Computed values

Ta4Cr3C7 (tantalum chromium carbide) in R3, #146, ferromagnetic alignment; r²SCAN (remark: doubtful); volume: 10 Å³/atom
HfZr3S3Se5 in Cm, #8, under 4 GPa pressure; rev-vdW-DF2; volume: 22 Å³/atom
Ni2AgCu3 intermetallic in P4/mmm, #123; vdW-DF3-opt1; volume: 12 Å³/atom
YCu2GeP in I4mm, #107; r²SCAN; volume: 16 Å³/atom
H4NI phase III; rev-vdW-DF2; volume: 13 Å³/atom
CsZnCdBO3Cl2 in R3, #146, under 1.5 GPa pressure; GGA-PBEsol; volume: 23 Å³/atom
Ni4Ag5 in I4/mmm; r2SCAN+rVV10; volume: 14 Å³/atom
SnGe (tin germanide) in P63mc, #186; GGA-PBEsol; volume: 28 Å³/atom